Compound  Space group  Theory  C11 [GPa]  C12 [GPa]  C13 [GPa]  C33 [GPa]  C44 [GPa]  C14 [GPa]
Mn4SnTe8  R-3m  r2SCAN+rVV10  61.0  18.2  20.3  33.9  18.3  -7.3